DFT results

With rev-vdW-DF2, we obtain for CH$_3$N(C)CH$_2$CH$_2$NCH$_2$(a) → CH$_3$N(C)CH$_2$CH$_2$NCH(a) + H(a) on NiAl(110)-Al/Ni a TS C···H distance (bond cleavage) of 1.60 Å, a modulus of the imaginary harmonic frequency of the transition structure on a rigid slab of 755 cm-1, a transition-state net Bader charge of the adsorbate of -2.08 e and an E$_{ZPE}$(TS) − E$_{ZPE}$(IS) of -0.15 eV.
Calculations on *CH$_3$N(CH$_2$)NH$_2$ → *CH$_3$N(CH)NH$_2$ + *H over W(110) with rev-vdW-DF2 yield a TS C···H distance (bond cleavage) of 1.62 Å, a modulus of the imaginary harmonic frequency of the transition structure on a rigid slab of 960 cm-1, a transition-state net Bader charge of the adsorbate of -0.73 e and an E$_{ZPE}$(TS) − E$_{ZPE}$(IS) of -0.15 eV.
Calculations on the reaction CH3CH2C* → CH3CHC* + H* on Si-terminated IrSi(011) (axes b < a < c) with rev-vdW-DF2 yield a TS C···H distance (bond cleavage) of 1.45 Å, a modulus of the imaginary harmonic frequency of the transition structure on a rigid slab of 988 cm-1, a transition-state net Bader charge of the adsorbate of -0.71 e and an E$_{ZPE}$(TS) − E$_{ZPE}$(IS) of -0.18 eV.
Calculations on the reaction CCH2CH2CCCHCHC* → CCHCH2CCCHCHC* + H* on Ru(0001) with rev-vdW-DF2 yield a TS C···H distance (bond cleavage) of 1.56 Å, a modulus of the imaginary harmonic frequency of the transition structure on a rigid slab of 844 cm-1, a transition-state net Bader charge of the adsorbate of -1.35 e and an E$_{ZPE}$(TS) − E$_{ZPE}$(IS) of -0.12 eV.
With rev-vdW-DF2, we obtain for the reaction Ir(EtCp)(cod)* + O* → Ir(cyclo[C(CHCH3)CHCHCHCH])(cod)* + OH* on Ir(111) (cod: 1,5-cyclooctadiene) a TS C···H distance (bond cleavage) of 1.51 Å, a H–O distance in the transition state, forming bond of 1.12 Å, a modulus of the imaginary harmonic frequency of the transition structure on a rigid slab of 744 cm-1, a transition-state net Bader charge of the adsorbate of -0.20 e and an E$_{ZPE}$(TS) − E$_{ZPE}$(IS) of -0.18 eV.
With rev-vdW-DF2, we obtain for *CHC(CF$_3$)O → *CC(CF$_3$)O + *H over Rh(111) a TS C···H distance (bond cleavage) of 1.61 Å, a modulus of the imaginary harmonic frequency of the transition structure on a rigid slab of 822 cm-1, a transition-state net Bader charge of the adsorbate of -0.69 e and an E$_{ZPE}$(TS) − E$_{ZPE}$(IS) of -0.13 eV.
With rev-vdW-DF2, we obtain for CCHCHCHCHC* → CCHCHCHCC* + H* on Si-terminated TiSi(210) (b < c < a) a TS C···H distance (bond cleavage) of 1.63 Å, a modulus of the imaginary harmonic frequency of the transition structure on a rigid slab of 1023 cm-1, a transition-state net Bader charge of the adsorbate of -3.21 e and an E$_{ZPE}$(TS) − E$_{ZPE}$(IS) of -0.19 eV.
Calculations on the reaction CHCHCHO* + O* → CCHCHO* + OH* on the Cu(111) surface with rev-vdW-DF2 yield a TS C···H distance (bond cleavage) of 1.40 Å, a H–O distance in the transition state, forming bond of 1.27 Å, a modulus of the imaginary harmonic frequency of the transition structure on a rigid slab of 1576 cm-1, a transition-state net Bader charge of the adsorbate of -1.44 e and an E$_{ZPE}$(TS) − E$_{ZPE}$(IS) of -0.15 eV.
Calculations on the reaction CH3C(CH2)(CH3)NH2* → CH3C(CH)(CH3)NH2* + H* on Mo(110) with rev-vdW-DF2 yield a TS C···H distance (bond cleavage) of 1.52 Å, a modulus of the imaginary harmonic frequency of the transition structure on a rigid slab of 1042 cm-1, a transition-state net Bader charge of the adsorbate of -0.69 e and an E$_{ZPE}$(TS) − E$_{ZPE}$(IS) of -0.16 eV.
Calculations on the reaction Me-amd* → CH3NC(CH3)NCH2* + H* on Ni/Si-terminated NiSi(111) (Me-amd: N,N'-dimethylacetamidinate) with rev-vdW-DF2 yield a TS C···H distance (bond cleavage) of 2.92 Å, a modulus of the imaginary harmonic frequency of the transition structure on a rigid slab of 496 cm-1, a transition-state net Bader charge of the adsorbate of -2.08 e and an E$_{ZPE}$(TS) − E$_{ZPE}$(IS) of -0.22 eV.
With rev-vdW-DF2, we obtain for the reaction Ti(N(CH3)2)4* → Ti(CH3NCH2)(N(CH3)2)3* + H* on Al-terminated γ-TiAl(110) (remark: DFT didn't follow the whole path) a TS C···H distance (bond cleavage) of 1.57 Å, a modulus of the imaginary harmonic frequency of the transition structure on a rigid slab of 1104 cm-1, a transition-state net Bader charge of the adsorbate of -1.37 e and an E$_{ZPE}$(TS) − E$_{ZPE}$(IS) of -0.21 eV.
Calculations on the reaction CH2CHC(O)CHCCHC* + O* → CHCHC(O)CHCCHC* + OH* on Ni(111) with rev-vdW-DF2 yield a TS C···H distance (bond cleavage) of 1.46 Å, a H–O distance in the transition state, forming bond of 1.23 Å, a modulus of the imaginary harmonic frequency of the transition structure on a rigid slab of 1562 cm-1, a transition-state net Bader charge of the adsorbate of -2.06 e and an E$_{ZPE}$(TS) − E$_{ZPE}$(IS) of -0.16 eV.
With rev-vdW-DF2, we obtain for HCHO(a) → HCO(a) + H(a) on CoAl(110)-Al/Co a TS C···H distance (bond cleavage) of 1.54 Å, a modulus of the imaginary harmonic frequency of the transition structure on a rigid slab of 645 cm-1, a transition-state net Bader charge of the adsorbate of -1.10 e and an E$_{ZPE}$(TS) − E$_{ZPE}$(IS) of -0.09 eV.
With rev-vdW-DF2, we obtain for Rh(CH$_2$CHCH$_2$)(CO)$_2$(a) → Rh(CH$_2$CHCH)(CO)$_2$(a) + H(a) on RhAl(110)-Al/Rh a TS C···H distance (bond cleavage) of 1.64 Å, a modulus of the imaginary harmonic frequency of the transition structure on a rigid slab of 757 cm-1, a transition-state net Bader charge of the adsorbate of -0.94 e and an E$_{ZPE}$(TS) − E$_{ZPE}$(IS) of -0.20 eV.
Calculations on the reaction Ni(CH2CHCH2)(Cp)* → Ni(cyclo[CCHCHCHCH])(CH2CHCH2)* + H* on Si-terminated NiSi2(111) precovered with 5.2 I per nm² (in-plane cell area 1.15 nm²) with rev-vdW-DF2 (remark: the surface itself rearranges; DFT didn't follow the whole path) yield a TS C···H distance (bond cleavage) of 1.63 Å, a modulus of the imaginary harmonic frequency of the transition structure on a rigid slab of 1163 cm-1, a transition-state net Bader charge of the adsorbate of -1.54 e and an E$_{ZPE}$(TS) − E$_{ZPE}$(IS) of -0.22 eV.
With rev-vdW-DF2, we obtain for the reaction Sc(Me-amd)Cp2* → Sc(CH3NC(CH3)NCH2)Cp2* + H* on Al/Sc-terminated Al3Sc(111) (Me-amd: N,N'-dimethylacetamidinate) a TS C···H distance (bond cleavage) of 1.87 Å, a modulus of the imaginary harmonic frequency of the transition structure on a rigid slab of 601 cm-1, a transition-state net Bader charge of the adsorbate of -0.47 e and an E$_{ZPE}$(TS) − E$_{ZPE}$(IS) of -0.22 eV.
Calculations on the reaction CH3CH2CH2CH* → CH3CH2CH2C* + H* on Si-terminated C49-TiSi2(021) (axes a < c < b) with rev-vdW-DF2 yield a TS C···H distance (bond cleavage) of 1.64 Å, a modulus of the imaginary harmonic frequency of the transition structure on a rigid slab of 885 cm-1, a transition-state net Bader charge of the adsorbate of -1.50 e and an E$_{ZPE}$(TS) − E$_{ZPE}$(IS) of -0.15 eV.
With rev-vdW-DF2, we obtain for CHNC(CH3)NC* dissociation to CNC(CH3)NC* + H* at the (0001) surface of cobalt a TS C···H distance (bond cleavage) of 1.39 Å, a modulus of the imaginary harmonic frequency of the transition structure on a rigid slab of 217 cm-1, a transition-state net Bader charge of the adsorbate of -0.89 e and an E$_{ZPE}$(TS) − E$_{ZPE}$(IS) of -0.14 eV.
Calculations on cleavage of hydrogen from surface-bound CHNH, with CNH and H both staying adsorbed, on CoSi$_2$(111) terminated by silicon with rev-vdW-DF2 (remark: the barrier may be too low, as DFT didn't follow the whole path) yield a TS C···H distance (bond cleavage) of 1.51 Å, a modulus of the imaginary harmonic frequency of the transition structure on a rigid slab of 679 cm-1, a transition-state net Bader charge of the adsorbate of -1.35 e and an E$_{ZPE}$(TS) − E$_{ZPE}$(IS) of -0.17 eV.
With rev-vdW-DF2, we obtain for CH$_2$C(ads) → CHC(ads) + H(ads) on Si-terminated tetragonal WSi$_2$(112) a TS C···H distance (bond cleavage) of 1.44 Å, a modulus of the imaginary harmonic frequency of the transition structure on a rigid slab of 633 cm-1, a transition-state net Bader charge of the adsorbate of -2.26 e and an E$_{ZPE}$(TS) − E$_{ZPE}$(IS) of -0.15 eV.
With rev-vdW-DF2, we obtain for the surface reaction cyclo[CH$_2$CH$_2$CH$_2$CH$_2$CH$_2$](ads) → cyclo[CH$_2$CH$_2$CH$_2$CH$_2$CH](ads) + H(ads) on HfN(100) with mixed Hf/N termination (remark: the program warned about an electronic state) a TS C···H distance (bond cleavage) of 1.59 Å, a modulus of the imaginary harmonic frequency of the transition structure on a rigid slab of 1067 cm-1, a transition-state net Bader charge of the adsorbate of -0.64 e and an E$_{ZPE}$(TS) − E$_{ZPE}$(IS) of -0.15 eV.
With rev-vdW-DF2, we obtain for the elementary step HCO* → CO* + H* on the Ni-terminated (100) surface of δ-Ni$_2$Si (axes b < a < c) a TS C···H distance (bond cleavage) of 1.34 Å, a modulus of the imaginary harmonic frequency of the transition structure on a rigid slab of 479 cm-1, a transition-state net Bader charge of the adsorbate of -0.27 e and an E$_{ZPE}$(TS) − E$_{ZPE}$(IS) of -0.16 eV.
Calculations on cleavage of hydrogen from surface-bound CH$_3$CCH, with CH$_3$CC and H both staying adsorbed, on Mo$_3$Si(110) terminated by silicon with rev-vdW-DF2 yield a TS C···H distance (bond cleavage) of 1.67 Å, a modulus of the imaginary harmonic frequency of the transition structure on a rigid slab of 713 cm-1, a transition-state net Bader charge of the adsorbate of -1.77 e and an E$_{ZPE}$(TS) − E$_{ZPE}$(IS) of -0.14 eV.
Calculations on the reaction CH2OH* → CHOH* + H* on Al-terminated Al3Ti(110) with rev-vdW-DF2 yield a TS C···H distance (bond cleavage) of 1.72 Å, a modulus of the imaginary harmonic frequency of the transition structure on a rigid slab of 726 cm-1, a transition-state net Bader charge of the adsorbate of -1.82 e and an E$_{ZPE}$(TS) − E$_{ZPE}$(IS) of -0.20 eV.